Q: What does r2SCAN+U give for monoclinic Li$_{2}$V$_{3}$O$_{7}$ (lithium vanadium oxide) [No. 12]?
A: The E$_{f}$ is -2.37 eV atom⁻¹.